| compound | space group | system | functional | result |
|---|---|---|---|---|
| NbCo₂Pt | Fm-3m, No. 225 | - | PBEsol | lowest optical phonon at the zone centre (negative if imaginary) 131.8 cm⁻¹ |
| scheelite ZrGeO₄ | - | under biaxial strain of -1.5% in the (001) plane | PBEsol | lowest optical phonon at the zone centre (negative if imaginary) 158.1 cm⁻¹ |
| RaSnF₆ | R-3, No. 148 | at 3 GPa | r²SCAN | lowest optical phonon at the zone centre (negative if imaginary) 99.37 cm⁻¹; mean electronic relative permittivity 2.397; long-wavelength refractive index (mean over directions) 1.548; birefringence (extraordinary less ordinary index) 0.029 |
| Sr₂GeSiN₄ | I-4, No. 82 | - | PBEsol | lowest optical phonon at the zone centre (negative if imaginary) 130.5 cm⁻¹; mean electronic relative permittivity 5.468; long-wavelength refractive index (mean over directions) 2.338; birefringence (extraordinary less ordinary index) -0.099 |
| SrCu2Te2 | I4/mmm | -1.2% uniaxial strain along [100] | HSE12s+SOC | lowest optical phonon at the zone centre (negative if imaginary) 53.31 cm⁻¹ |
| Sr3Al2As3P | C2 | - | r²SCAN | lowest optical phonon at the zone centre (negative if imaginary) 58.93 cm⁻¹ |
| Pd5Pb7 | I4mm | on the lattice of Pd5Sn7 | r²SCAN | lowest optical phonon at the zone centre (negative if imaginary) 36.69 cm⁻¹ |
| Ni3C | R-3c | - | PBEsol | lowest optical phonon at the zone centre (negative if imaginary) 137.9 cm⁻¹ |
| Li₅PS | P4/mmm, No. 123 | ε = +1.6% along [001], all other strain components zero | PBEsol | lowest optical phonon at the zone centre (negative if imaginary) 166.2 cm⁻¹; mean electronic relative permittivity 5.817; long-wavelength refractive index (mean over directions) 2.412; birefringence (extraordinary less ordinary index) -0.003 |
| GaAl6P4As3 | R3m | - | PET-OMat-S (machine-learned potential) | lowest optical phonon at the zone centre (negative if imaginary) 44.38 cm⁻¹ |
| Rb5AuO2Te | P4/mmm | - | r²SCAN | lowest optical phonon at the zone centre (negative if imaginary) 45.46 cm⁻¹; mean lattice thermal conductivity at 300 K 0.970 W/(m K); lattice thermal conductivity across the c axis at 300 K 0.949 W/(m K); lattice thermal conductivity along the c axis at 300 K 1.011 W/(m K); mean lattice thermal conductivity at 300 K with a single isotope of each element 0.974 W/(m K) |
| Cs₂AuCl | Fm-3m, No. 225 | - | LDA | lowest optical phonon at the zone centre (negative if imaginary) 60.69 cm⁻¹ |